Computed values

Calculations on a surface Ge atom (bonded to 3 Ge, and to Hf of the adsorbate; 0.4 Å below the adsorbate-free surface's top heavy atom) beside intact adsorbed HfCp(NMe2)3 on bare Ge(100) slab with p(2×2) dimer buckling (surface concentration Γ = 0.78 nm⁻²) with r²SCAN+rVV10 (remark: partly dissociated, with a bond stretched by over 18%) yield a shortest Ge–Ge bond length of 2.42 Å, a max. Ge-Ge bond distance of 2.50 Å and a Ge–Hf(ads) bond length of 2.92 Å.